When a full inhibitor layer of benzaldehyde (bound by benzaldehyde + H* → C7H7O*) on a-Si₃N₄ slab terminated by NH₂ (4.3 nm⁻²) and NH (4.3 nm⁻²) (supercell area 1.16 nm², surface density 4.3 molecules per nm²) is calculated with r²SCAN+rVV10 (remark: one patch of a glass that a learned potential made; the slab has a lower form; this layer may not form), the widest pinhole diameter upon removal of the most weakly adsorbed molecule is 2.8 Å, the vdW surface coverage fraction is 0.97, the maximum pinhole diameter is 1.0 Å and the average elevation of the molecules' outermost atoms above the surface is 5.8 Å.
We ran r²SCAN+rVV10 on a full inhibitor layer of trichloro(propyl)silane (bound by Si(nPr)Cl3 → SiC3H7* + 3 Cl*) on clean Mo(110) surface (supercell area 1.54 nm², surface density 2.0 molecules per nm²) (remark: the first product reacted further) and found that its widest pinhole diameter upon removal of the most weakly adsorbed molecule is 4.1 Å, its vdW surface coverage fraction is 0.90, its maximum pinhole diameter is 1.6 Å and its average elevation of the molecules' outermost atoms above the surface is 6.2 Å.
When a full inhibitor layer of butanethiol (bound by BuSH → C4H9S* + ½ H2) on clean Cu(110) surface (supercell area 1.08 nm², surface density 5.6 molecules per nm²) is calculated with r²SCAN+rVV10, the widest pinhole diameter upon removal of the most weakly adsorbed molecule is 0.8 Å, the vdW surface coverage fraction is 0.99, the maximum pinhole diameter is 0.5 Å and the average elevation of the molecules' outermost atoms above the surface is 7.2 Å.
When a full inhibitor layer of aniline (bound by aniline → C6H6N* + H*) on bare amorphous HfO2 (1.19 nm² cell, 1.7 molecules per nm²) is calculated with r²SCAN+rVV10 (remark: one patch of a glass that a learned potential made), the widest pinhole diameter upon removal of the most weakly adsorbed molecule is 6.1 Å.